Formula, Space group, Case, Functional, Result
Mo3CoNi2Si3 (100), Imm2, 5.5 Å thick, r2SCAN+rVV10, density of states within about 0.2 eV of the Fermi energy 0.847 states/eV per atom
CrB-type HfAl, -, -, PBEsol, density of states within about 0.2 eV of the Fermi energy 0.586 states/eV per atom; Fermi velocity averaged over the Fermi surface 4.623 10⁵ m/s